Q: What does r²SCAN give for the (213) surface of NaReO4 (space group I41/a)?
A: The surface energy is 0.24 J/m2.